Calculated properties

Bis(tert-butylimido)bis(dimethylamido)molybdenum adsorbed on a full inhibitor layer of ethanol (bound by EtOH + OH* → C2H5O* + H2O; 5.4 per nm²), less one molecule per cell, on a-Al2O3 slab with 7.2 surface OH per nm² (10 Pa gas pressure, 1.11 nm² cell) was studied in transition-state theory on HSE06-D3(BJ)//r2SCAN+rVV10 (remark: not checked against measurements; crowded by its periodic images; one patch of a glass that a learned potential made; the slab has a lower form; with estimated vibrations), where its common logarithm of the fraction of sites occupied by the intact molecule at equilibrium at 250 °C, disregarding reactions equals -6.0.